Formula  Symmetry  Method  Result
V₅K₂O₁₃  C2  r²SCAN+U  volume 19.3 Å³ per atom
NbSeSCl2  C2/m  r²SCAN+rVV10  formation energy -1.22 eV per atom
Co₂ThGe₂  I4/mmm  DFT (r2SCAN)  formation energy -0.57 eV per atom
ordered W₀.₅Mo₀.₅Te₂  P6̄m2  r²SCAN+rVV10  mass that the first step takes up as O2 4.0 %
CuLiS  Cmme  r²SCANh  calculated least direct gap 2.78 eV; density 3.33 g/cm³; energy above competing phases 15 meV/atom
PdPbF₆  R3̄  DFT-PBEsol  volume 13.0 Å³ per atom
VNb₄Eu₅O₂₀  I4₁/a  DFT (r2SCAN)  formation energy -3.11 eV per atom
CeLi₂As₂  P3̄m1  the free ion's multiplets  free f ion's effective moment at 300 K 2.6 μB